formula & symmetry & functional & phonon free energy Fph(50 K) [meV per atom] & phonon free energy Fph(100 K) [meV per atom] & phonon free energy Fph(200 K) [meV per atom] & phonon free energy Fph(298 K) [meV per atom] & phonon free energy Fph(600 K) [meV per atom] & phonon free energy Fph(1000 K) [meV per atom] \\
\hline
In4GeS3 & I4/mmm & r2SCAN meta-GGA & 22 & 17 & -8 & -45 & -200 & -467 \\
TiFeSb & F-43m, cubic & r2SCAN meta-GGA & 34 & 31 & 15 & -11 & -135 & -359 \\
Ru7B3 & P63mc, hexagonal & r2SCAN meta-GGA & 51 & 48 & 36 & 15 & -90 & -287 \\
Ca2NbMoO6 & P21/c, monoclinic & r²SCAN+U & 63 & 62 & 53 & 37 & -50 & -220 \\
Zr6CoGa2 & P-62m & r2SCAN meta-GGA & 26 & 22 & 1 & -31 & -173 & -421 \\
TlSc2F7 & Cmmm & r2SCAN meta-GGA & 47 & 44 & 28 & 4 & -110 & -319 \\
CdBeO2 & I-42d, tetragonal & r2SCAN meta-GGA & 78 & 76 & 68 & 53 & -27 & -185 \\
Cu3(TeO3)2Br2 & C2/m, monoclinic & r²SCAN+rVV10 & 54 & 50 & 34 & 9 & -105 & -313 \\
AgCdInS3 & Cm, monoclinic & r²SCAN+rVV10 & 31 & 24 & 1 & -33 & -180 & -434 \\
Rb2P3 & Fmmm, orthorhombic & r²SCAN+rVV10 & 32 & 25 & 1 & -34 & -182 & -438 \\
CrThS3 & Pnma, orthorhombic & r2SCAN meta-GGA & 36 & 32 & 15 & -12 & -139 & -365 \\
vanadium oxytrifluoride & P21/c, monoclinic & r²SCAN+rVV10 & 68 & 65 & 54 & 34 & -61 & -242 \\
KW3Cl9 & P-31m & r²SCAN+U & 31 & 26 & 5 & -27 & -167 & -412 \\
Ca5SnS6 & C2/m & r2SCAN meta-GGA & 34 & 31 & 15 & -12 & -137 & -362 \\
copper sulfate & C2/c, monoclinic & r2SCAN meta-GGA & 92 & 90 & 81 & 66 & -11 & -164 \\
KNiGa2(PO4)3·2H2O & C2/c & r²SCAN+U & 124 & 122 & 115 & 101 & 30 & -112 \\
Ba2YCu5S6 & C2/m, monoclinic & r2SCAN meta-GGA & 30 & 25 & 5 & -27 & -166 & -411 \\
L10 NiCu & - & r2SCAN meta-GGA & 36 & 33 & 19 & -6 & -126 & -343 \\
Ba2MgC6O6N6 & R-3, rhombohedral & r2SCAN meta-GGA & 122 & 121 & 113 & 101 & 37 & -95 \\
LaPd & Cmcm, orthorhombic & r2SCAN meta-GGA & 14 & 5 & -29 & -74 & -259 & -563 \\
half-Heusler yttrium platinum antimonide & - & r2SCAN meta-GGA & 23 & 18 & -6 & -41 & -193 & -455 \\
Ba2YF7 & P21/c, monoclinic & r2SCAN meta-GGA & 39 & 36 & 21 & -5 & -124 & -342 \\
Ru4Si3 & Pnma, orthorhombic & r2SCAN meta-GGA & 44 & 42 & 30 & 8 & -99 & -300 \\
D024 TiPd3 & - & r2SCAN meta-GGA & 29 & 25 & 6 & -24 & -160 & -400 \\
LiCoF4 & P21/c, monoclinic & r²SCAN+U & 56 & 55 & 45 & 27 & -67 & -248 \\
Ba2YAuO6 & Fm-3m & r2SCAN meta-GGA & 54 & 52 & 38 & 17 & -89 & -285 \\
BaMg2(AsO4)2 & R-3, rhombohedral & r2SCAN meta-GGA & 74 & 72 & 63 & 47 & -37 & -202 \\
InGaF4 & C2/c, monoclinic & r2SCAN meta-GGA & 44 & 40 & 24 & -3 & -123 & -340 \\
calcium thioaluminate & Cccm, orthorhombic & r2SCAN meta-GGA & 48 & 45 & 32 & 10 & -98 & -298 \\
Sr4HfO6 & R-3c, rhombohedral & r2SCAN meta-GGA & 48 & 45 & 32 & 9 & -99 & -301 \\
lanthanum metaborate & C2/c, monoclinic & r2SCAN meta-GGA & 111 & 110 & 103 & 92 & 28 & -104 \\
Tl2TcF6 & P-3m1, trigonal & r2SCAN meta-GGA & 39 & 33 & 9 & -23 & -164 & -409 \\